First-principles data

With DFT (r2SCAN), we obtain for Ir3Rh3Cr2 (No. 47) a mean Bader charge (Cr) of 1.08 e, a mean Bader charge (Rh) of -0.22 e and a mean Bader charge (Ir) of -0.50 e.